When Ac3BiSn4O14 (R-3m) is calculated with HSE06, the calculated energy gap is 4.1 eV. We ran r2SCAN on Ca2MgRuO6 (C2/m) and found that its calculated energy gap is 0.0 eV. We ran r2SCAN+rVV10 on CsRb4KSb2 (P-6m2) and found that its calculated energy gap is 0.2 eV. When In2Se (Pnnm) is calculated with HSE06, the calculated energy gap is 0.0 eV. We ran r2SCAN on ZrTi4Co (C2/m) and found that its calculated energy gap is 0.0 eV. We ran HSE06 on KTaBr6 (F-43m) and found that its calculated energy gap is 2.7 eV. When Ce2PuBr8 (C2/m) is calculated with HSE06, the calculated energy gap is 0.2 eV. We ran HSE06 on double perovskite Cs2AgInF6 (Fm-3m) and found that its calculated energy gap is 4.1 eV. When Ca2Au17 (R-3m) is calculated with r2SCAN, the calculated energy gap is 0.0 eV. We ran HSE06 on Ca2YAgS4 (P2/m) and found that its calculated energy gap is 2.0 eV. We ran HSE06 on NaGaSi2O6 clinopyroxene and found that its calculated energy gap is 6.5 eV. When EuHfSi2O7 (C2) is calculated with HSE06, the calculated energy gap is 2.7 eV. We ran r2SCAN on Ni5Si2P3 (Pbca) and found that its calculated energy gap is 0.0 eV. When CuTiS2 (R3m) is calculated with HSE06, the calculated energy gap is 0.0 eV. We ran r2SCAN on TaRh3Zn2 (P4/mmm) and found that its calculated energy gap is 0.0 eV. We ran HSE06 on Tl2CuF4 (I4/mmm) and found that its calculated energy gap is 3.6 eV.